According to Stillinger-Weber (force field), rhombohedral Cd2S2Se3Zn3 (space group R3m) ((11-20)-plane biaxial strain: +2%) (remark: without LO-TO splitting) has a highest Γ-point phonon frequency of 418 cm^-1.
According to HSE12s, Ta2Cu (space group I4/mmm) (remark: without LO-TO splitting) has a highest Γ-point phonon frequency of 199 cm^-1.
At the PET-OMat-S (machine-learned potential) level, Sr2AsCl (space group R-3m) (remark: without LO-TO splitting) shows a highest Γ-point phonon frequency of 159 cm^-1.
At the LDA level, hexagonal KO2Y (space group P63/mmc) (remark: without LO-TO splitting) shows a highest Γ-point phonon frequency of 520 cm^-1.